{"formula": "hydroxylated m-HfO2(-111) with 2.3 terminal and 2.3 bridging OH per nm²", "case": "reaction O-TiCl3* + H2O → O-TiCl2(OH)* + HCl (co-reactant's ligand exchange; following O-H* + TiCl4 → O-TiCl3* + HCl; the grafted Ti is bonded to two O of the surface), simulation box cross-sectional area: 1.31 nm2", "xc": "r2SCAN+rVV10", "change in outward dipole moment per cell from the pre-reaction to the post-reaction surface (any gaseous product removed) [e Å]": 0.49}